* CoPt4Ni3 in C2/m, neutral Ni-on-Pt antisite (next to 6 Ni and 6 Pt), 24-atom cell, from the pure elements: PBEsol E_f 0.2 eV
* BaTl2Cr2O8 in R-3m, neutral interstitial barium, supercell size: 26 atoms, reference: pure elements: r²SCAN (remark: doubtful) E_f -0.5 eV
* Y2ScZr3N6 in C2/m, neutral nitrogen monovacancy (site 2 of 2), supercell size: 36 atoms, reference: pure elements: r²SCAN+D3(BJ) E_f 4.3 eV
* TiRuAl5 in P4/mmm, neutral ruthenium-on-aluminum antisite (11-fold site), supercell size: 28 atoms, reference: pure elements: PET-OMAD-S (machine-learned potential) E_f 0.7 eV